Calculated properties

Formula	Space group	Case	Functional	V/N [Å3/atom]
S4 Se1 Zn5	No. 160	-	DFT (LDA)	19.3
Hf1 Re1	No. 221	-	SevenNet-0 (machine-learned potential)	17.7
Ca3 Cu1 Mn1 O5	No. 44	-	BLYP	13.1
Bi3 Sb1 Se2 Te4	No. 160	-	SevenNet-l3i5+D3(BJ) (machine-learned potential)	31.0
Al1 Ga1 P1 Sb1	No. 26	-	DFT-r2SCAN	24.5
Pt2CoAl3	P4/mmm	-1.5% uniaxial strain along [110]	PET-OMAD-S (machine-learned potential)	13.2
Co1 Fe1 Ge2 Sc1	No. 119	-1.5% (001) biaxial strain	DFT-r2SCAN	14.4
CaP4	P21/c	-	PET-MAD-S 1.6 (machine-learned potential)	23.2